First-principles data

| compound | symmetry | method | result |
|---|---|---|---|
| LiTlTiF6 | P312 | DFT-r2SCAN | elastic tensor component C11 53.2 GPa; elastic tensor component C12 24.0 GPa; elastic tensor component C13 21.3 GPa; elastic tensor component C33 44.1 GPa; elastic tensor component C44 13.1 GPa; elastic tensor component C15 6.2 GPa |
| Zn3CoO4 | Pmn2_1 | r2SCAN+U | elastic tensor component C11 207 GPa; elastic tensor component C12 129 GPa; elastic tensor component C13 114 GPa; elastic tensor component C22 207 GPa; elastic tensor component C23 114 GPa; elastic tensor component C33 215 GPa |
| CeH2CP2O6 | C2/m | r2SCAN+U | elastic tensor component C44 30.1 GPa; elastic tensor component C55 29.6 GPa; elastic tensor component C66 19.8 GPa; elastic tensor component C15 -10.0 GPa; elastic tensor component C25 3.1 GPa; elastic tensor component C35 7.6 GPa |
| TiNi4Zn | F-43m | DFT-r2SCAN | elastic tensor component C11 282 GPa; elastic tensor component C12 152 GPa; elastic tensor component C44 106 GPa |